{"compound": "4H-SiC", "space_group": "P63mc, No. 186", "system": "Al_Si–Mg_Si complex, 4H polytype, charge 0, spin 3/2, on the hexagonal site of Si and the quasi-cubic site of Si, about Cs symmetry, nucleus: Si with 4 C at 1.86 to 1.89 Å, 3.69 Å from the atom with the most spin, mean of 2 alike", "method": "DD-PBE0 on HSE06 geometries", "remark": "the isotropic part lacks core polarization", "isotropic part of the ²⁹Si hyperfine tensor [MHz]": 7.93, "²⁹Si dipolar hyperfine coupling T (A∥ = a_iso + 2T) [MHz]": -0.48}
{"compound": "intermediate of the gas-phase ligand exchange MoH2(EtCp)2 + AlH3 → MoH3(EtCp) + AlH2(EtCp)", "system": "2S+1 = 1, both reactant-side and product-side bonds present", "method": "ωB97M-V//ωB97X-D3(BJ)", "remark": "not checked against measurements", "enthalpy minus the summed enthalpies of the isolated reactants, all at 298 K [kJ mol⁻¹]": 10.2}